DFT results

Within HSE06, Ga2AlN3 [P3m1] (+1% biaxial strain in the (0001) plane) is found to have a strain along the (0001) plane normal of -0.523 %.
rhombohedral LaZrN2 [R-3m] (+0.75% biaxial strain in the (0001) plane) was studied in r²SCAN, where its strain along the (0001) plane normal equals -0.540 %.
Within r²SCAN, trigonal Hf2TiW3C2 [P3m1] (+1.5% biaxial strain in the (0001) plane) is found to have a strain along the (0001) plane normal of -0.990 %.
Within HSE06+D3, trigonal Hf2SnSSe5 [P3m1] (+2% biaxial strain in the (0001) plane) is found to have a strain along the (0001) plane normal of -0.984 %.
hexagonal Ba5Ga5Sn [P-6m2] (+1.2% biaxial strain in the (0001) plane) was studied in r²SCAN, where its strain along the (0001) plane normal equals -0.636 %.
Within HSE06+D3, La2Te2S [R-3m] (-1.5% biaxial strain in the (0001) plane) is found to have a strain along the (0001) plane normal of 1.161 %.
Within HSE06, trigonal Mg3Cd3S4Se2 [P3m1] (+1.5% biaxial strain in the (0001) plane) is found to have a strain along the (0001) plane normal of -1.383 %.
trigonal Co2NiAg3 [P3m1] (+1% biaxial strain in the (0001) plane) was studied in PBEsol, where its strain along the (0001) plane normal equals -0.730 %.
Within r2SCAN+rVV10, trigonal manganese perrhenate [P-3m1] (+1% biaxial strain in the (0001) plane) (remark: not the ground state) is found to have a strain along the (0001) plane normal of -3.177 %.
Within HSE06, trigonal Cd5ZnSSe5 [P3m1] (-2% biaxial strain in the (0001) plane) is found to have a strain along the (0001) plane normal of 1.616 %.
hexagonal ZrO [P-62m] (+1% biaxial strain in the (0001) plane) was studied in r²SCAN, where its strain along the (0001) plane normal equals -0.699 %.
rhombohedral Cd2AuZn3 [R-3m] (+2% biaxial strain in the (0001) plane) was studied in r²SCAN, where its strain along the (0001) plane normal equals -1.397 %.
Within r²SCAN, Ir2AgCu3Al2 [R3m] (+2% biaxial strain in the (0001) plane) is found to have a strain along the (0001) plane normal of -1.066 %.
Within r²SCAN, rhombohedral TiWCSi [R3m] (+2.4% biaxial strain in the (0001) plane) is found to have a strain along the (0001) plane normal of -2.655 %.
Pd4CuIn5 [P3m1] (-2% biaxial strain in the (0001) plane) was studied in r²SCAN, where its strain along the (0001) plane normal equals 2.341 %.
Within r²SCAN, rhombohedral BaPb3 [R-3m] (+0.8% biaxial strain in the (0001) plane) is found to have a strain along the (0001) plane normal of -0.457 %.
Within r²SCAN, trigonal BaLaPd2P2 [P-3m1] (-3.6% biaxial strain in the (0001) plane) is found to have a strain along the (0001) plane normal of 2.732 %.
Within r²SCAN, rhombohedral Bi8Te3 [R-3m] (-0.5% biaxial strain in the (0001) plane) is found to have a strain along the (0001) plane normal of 0.758 %.
Within r²SCAN, trigonal Nb10Pb7 [P-31m] (-2.4% biaxial strain in the (0001) plane) is found to have a strain along the (0001) plane normal of 3.514 %.
Within HSE06, LiCa2AgCl6 [R3] (-1% biaxial strain in the (0001) plane) is found to have a strain along the (0001) plane normal of 0.912 %.
Within r²SCAN, rhombohedral InBiS2 [R-3m] (+1.6% biaxial strain in the (0001) plane) is found to have a strain along the (0001) plane normal of -0.488 %.
trigonal Hf2Zr2CN3 [P3m1] (-1.5% biaxial strain in the (0001) plane) was studied in r²SCAN, where its strain along the (0001) plane normal equals 0.617 %.
K2NaYCl6 [R-3] (-3% biaxial strain in the (0001) plane) was studied in HSE06, where its strain along the (0001) plane normal equals 3.566 %.
InAl3SbAs3 [P3m1] (+2% biaxial strain in the (0001) plane) was studied in HSE06, where its strain along the (0001) plane normal equals -0.886 %.
Within r²SCAN, W3VMn8 [P3m1] (-1.2% biaxial strain in the (0001) plane) is found to have a strain along the (0001) plane normal of 1.131 %.
PdNi2InSb [P3m1] (+1% biaxial strain in the (0001) plane) was studied in r²SCAN, where its strain along the (0001) plane normal equals -0.632 %.
Within r2SCAN+rVV10, trigonal SiSb4Te7 [P-3m1] (+2.4% biaxial strain in the (0001) plane) is found to have a strain along the (0001) plane normal of -2.642 %.
rhombohedral SrPd4O8 [R-3m] (-1.5% biaxial strain in the (0001) plane) was studied in r²SCAN, where its strain along the (0001) plane normal equals 1.588 %.
Within PBEsol, rhombohedral Fe2Sb3 [R-3c] (-0.75% biaxial strain in the (0001) plane) is found to have a strain along the (0001) plane normal of 0.840 %.
rhombohedral PbZnTe2 [R3m] (+1% biaxial strain in the (0001) plane) was studied in HSE06+D3, where its strain along the (0001) plane normal equals -0.922 %.
hexagonal CaCdPH [P63mc] (-2% biaxial strain in the (0001) plane) was studied in HSE06, where its strain along the (0001) plane normal equals 1.945 %.
trigonal Ga2AlBP3Sb [P3m1] (+0.75% biaxial strain in the (0001) plane) was studied in r²SCAN, where its strain along the (0001) plane normal equals -0.295 %.